Simulation summary

At the a fit to the RPA's screening (on r2SCAN's bands) level, Zn₂Sn₂Sb₃As (space group C2, monoclinic) shows an inverse screening length of 1.14 Å⁻¹. According to r²SCAN, the Cu₃TiS₄ (1 0 0) surface (space group P-43m, cubic) has a r²SCAN adsorption energy E_ads of molecularly adsorbed H₂ of -0.67 eV. At the r²SCAN level, the Bi₁₆TiO₁₉(SO₃)₇ (1 0 0) surface (space group P1, triclinic) (remark: may be polar) shows a surface energy of 0.48 J/m². At the r²SCAN level, the (110) surface of BaCaTi2O6 (space group I4mm) (remark: from the mean of two faces 2.7 eV apart; a learned potential puts a cut that couldn't be used 0.11 J/m² lower) shows an ionization potential (semilocal DFT) of 5.06 eV and an EA (semi-local DFT) of 2.59 eV. At the r²SCAN level, La₂Zn₂O₅ (space group Pnma, orthorhombic) shows a density of 6.49 g/cc, an E_compound − E_competing phases of 52 meV atom⁻¹ and a crystal binding energy relative to isolated atoms of 5.50 eV atom⁻¹. According to r²SCAN, CuGe₂Sb₃ (space group Cc, monoclinic) has a lowest E_f (antisite pair) of 0.30 eV. According to r2SCAN+rVV10, BaRh₄As₁₂ (space group Im-3, cubic) has a net magnetization of 0.00 μB/atom. At the r2SCAN (on a learned potential's structures, which DFT didn't relax again where its forces were small, with any size correction from that potential's own relaxations) level, K2TeO4 (space group I4/mmm) shows a V_O hopping barrier E_mig for the easiest percolating pathway of 0.14 eV. According to HSE06+D3, TiSnS₃ (space group Pnma, orthorhombic) has a calculated min. direct gap of 0.61 eV, a calculated band-gap energy (incl. SOC) of 0.59 eV, a density of 4.35 g/cc and an E_compound − E_competing phases of 8 meV atom⁻¹. At the HSE06 level, Nd₃CuSnS₇ (space group P6₃, hexagonal) shows a density of 5.12 g/cc and an E_compound − E_competing phases of -29 meV atom⁻¹. Measurements on Nd3CuSnS7 (P63) find a density of 5.267 g/cm³ (hexagonal, calculated from X-ray cell). At the r²SCAN level, NiHf₂N₂ (space group P-3m1, trigonal) shows a modulus of elasticity in shear of 29 GPa and a tensile modulus of 82 GPa. At the r2SCAN+U+rVV10 level, the cubic BaTiO₃ (1 0 0) surface (space group Pm-3m, cubic) shows a surface energy of 1.36 J/m².